Simulation summary

compound; system; functional; remark; length of the Si–O bond [Å]; length of the Si–C bond [Å]; Si–C bond length to the adsorbate [Å]
amorphous SiO2 with 2.1 OSiMe3 and 2.1 OH per nm²; "surface Si atom (bonded to O and 2 C, and to C of the adsorbate; 1.1 Å below the adsorbate-free surface's top heavy atom) beside reacted 3-hexyne (turned into C7H13 (with CH3 from the slab, on Si)), coverage 0.69 per nm²"; r²SCAN+rVV10; "one small patch, and a learned potential made the glass; the surface is metastable, as it has a lower form; other products may be lower"; 1.66; 1.86; 1.88